Computed values

Zn substituting for Ru at the Σ3 (112)[1-10] symmetric tilt grain boundary in CsCl-type RuAl, substituting for Ru 1.3 Å from the boundary plane, one solute atom per 0.87 nm² by r2SCAN (remark: not checked against measurements; the host has moments that may be an artifact) -> E_seg vs. substitutional solute in bulk RuAl (E_seg < 0: segregation favored) -0.32 eV